Ba₂RuZnO₆ [I4/mmm, No. 139] (constrained to the Sr₂RuZnO₆ lattice) was studied in HSE, where its net magnetic moment μ equals 0.20 μ_B/atom. Within GGA-PBEsol, NaScS₂ [R3̄m, No. 166] (uniaxial strain ε = -3% along [112̄0]) is found to have a c of 19.81 Å, a ρ of 2.834 g/cm^3, a ⟨dNN⟩ of 2.621 Å, a shortest bond length from Na to its first coordination sphere of 2.820 Å, a maximum distance from Na to its first-shell neighbors of 2.840 Å and a mean transverse normal strain of 0.741 %. When unstrained NaScS2 (α-NaFeO2 type, R-3m) is measured, a = 3.751, c = 19.744 Å. Al₃PO₇ [R3m, No. 160] was studied in r²SCAN, where its mean atomic volume equals 10.1 Å3/atom. Within evGW0@r2SCAN, ordered Mg₀.₂₅Hg₀.₇₅S [R3m, No. 160] ((0001)-plane biaxial strain: +2.4%) is found to have a calculated smallest valence-to-conduction band gap at the same k-point of 0.704 eV. Within HSE, ordered Mg₀.₅Cd₀.₅S [P4̄m2, No. 115] is found to have a mean atomic volume of 24.0 Å3/atom. Within r2SCAN0, CTe₂ [P4₂/mnm, No. 136] (at 1.5 GPa) is found to have a calculated band gap Eg of 1.29 eV. Within r²SCAN, Ca₄Ir₂TiPtN₄ [Fmmm, No. 69] is found to have a mean atomic volume of 16.3 Å3/atom. Fe2Pd3Ni3 [Pmmm] (-1% biaxial strain in the (001) plane) was studied in EAM (force field), where its mean atomic volume equals 12.7 Å3/atom. Within PBEsol+DMFT, Ba₂MnTaO₆ [Fm3̄m, No. 225] is found to have a largest paramagnetic-state d-shell local moment at long times of 3.890 Bohr magnetons and a largest instantaneous d-shell moment m_inst of 3.969 Bohr magnetons. Within r²SCAN, Mn₂CuPdNi₂ [P4/mmm, No. 123] (at 4 GPa) is found to have a mean atomic volume of 12.4 Å3/atom. Y₂Pt₃PdCd₂ [P3m1, No. 156] was studied in PET-OMAD-S (machine-learned potential), where its B0 equals 122 GPa. Within HSE, BaSiF₆ [Fm3̄m, No. 225] is found to have an electron band mass of 0.63 mₑ.